Simulation summary

Within DFT-PBEsol, Sc3Ru2Ni (1 1 0) in P4/mmm, tetragonal (6.7 Å thick) is found to have a workfunction of 4.18 eV. Within r2SCAN+rVV10+SOC, Sn-site In in SnGe5Se5Te in P3m1, trigonal (substitution level 1/4) (remark: doubtful: it includes the strain energy of another functional's geometry) is found to have a substitution energy E_sub of -0.07 eV.